First-principles data

compound & space group & system & functional & remark & result \\
\hline
adsorbate-free Ta (110) facet & - & surface Ta atom (bonded to H and 10 Ta, and to C of the adsorbate; 0.1 Å above the adsorbate-free surface's top heavy atom; one of 3 alike) beside reacted InMe3 (split into CH3In (on Ta) and 2 × CH3 (on Ta)), coverage 0.81 per nm² & PBEsol ΔSCF on r2SCAN+rVV10 geometries & its lab check passed, but had no case like this; other products may be lower & Ta 4f7/2 BE (vs. E$_{F}$, one-point calibration to experiment) 22.02 eV; ΔBE(Ta 4f7/2) vs. the substrate peak 0.45 eV \\
Ni-site Mg in amorphous Ni$_{50}$Zr$_{50}$ & - & mean over sites & DFT-r2SCAN & a learned potential made the glass & q$_{Bader}$(Mg) 1.32 e; volume of the Bader basin of Mg 7.0 Å3; on-site magnetic moment of Mg 0 μB; shortest Mg–X distance (X = any atom) 2.57 Å \\
low-density non-crystalline InGaZnO$_{4}$ (mass density 4.75 g/cm³) & - & Ga atom (bonded to 4 O; 2.35 Å from the defect) at two interstitial H from a split H2 (charge 0; as one H on metal and a hydroxyl; the metals nearest to either H are Zn at 1.9 Å, In at 1.9 Å, Ga at 2.4 Å, In at 2.5 Å and Zn at 3.2 Å) & HSE06 on r2SCAN geometries & such values missed their lab check; a learned potential made the glass & ⁷¹Ga quadrupolar coupling constant C_Q -19.4 MHz \\
monoclinic HfO$_{2}$ & P2$_{1}$/c & substitutional phosphorus on the oxygen site, threefold O site, charge +1, P relaxed off the site, like an interstitial beside a vacancy, no free-carrier scattering, 1e20 defects/cm³, averaged over directions & HSE06 (partly with r2SCAN force constants) + T-matrix and Boltzmann transport & the same calculation in r2SCAN missed its lab check on dopants that give free carriers; the defect's scattering is probably a little low; the host's anharmonic force constants fit less well than usual & lattice thermal conductivity (LTC) at T = 200 K 14.5 W m-1 K-1; lattice thermal conductivity (LTC) at T = 400 K 7.92 W m-1 K-1; lattice thermal conductivity (LTC) at T = 600 K 5.64 W m-1 K-1 \\
amorphous In-Zn-O with In:Zn = 1:5 & - & O atom (bonded to 2 In and 2 Zn; 2.94 Å from the defect) at an O vacancy (charge 0; the missing O was bonded to 2 In and 2 Zn; nearest metals In at 1.5 Å, Zn at 2.0 Å, In at 2.5 Å, Zn at 2.5 Å and Zn at 3.3 Å) & DFT-r2SCAN & not checked against measurements; a learned potential made the glass; includes a lasting rearrangement of the glass; with the core hole its sign may differ & initial-state O 1s core-level binding energy shift relative to the O average in the defect-free film -0.12 eV; O 1s binding energy shift in the initial-state approximation, relative to the same atom without the defect 0.14 eV \\
isolated Mn adatom on Ag(100) & - & - & transition-state theory on PBEsol with r2SCAN+rVV10's prefactor & the same calculation in r2SCAN+rVV10 missed its lab check on barriers & rate constant k$_{hop}$(25 °C) per path, easiest direction 400 s⁻¹; rate constant k$_{hop}$(100 °C) per path, easiest direction 39000 s⁻¹; rate constant k$_{hop}$(250 °C) per path, easiest direction 7.3e+06 s⁻¹; rate constant k$_{hop}$(400 °C) per path, easiest direction 1.3e+08 s⁻¹ \\
O vacancy with added H and OH near the interface of SiO2 on Si(001) (model 3) & - & 0.4 Å into the amorphous SiO2 from interface 1 & HISS & one site in one model; a lower structure may be missing; its depth differs with its charge; not checked against measurements & ΔE of passivation with H$_{2}$ and O$_{2}$ molecular references at E$_{F}$ = E$_{midgap}$(Si), negative = exothermic -4.15 eV; passivation reaction energy (negative if exothermic) from H2O (Fermi level at mid-gap of Si) -1.40 eV \\
gaseous Mg(NH2)(OtBu) & - & name: amido(tert-butoxo)magnesium & G0W0@ωB97X-D3(BJ)//ωB97X-D3(BJ) & not checked against measurements & electron binding energy of occupied level 14, numbered downward from the highest with degenerate levels taken together 25.1 eV; electron binding energy of occupied level 15, numbered downward from the highest with degenerate levels taken together 29.4 eV \\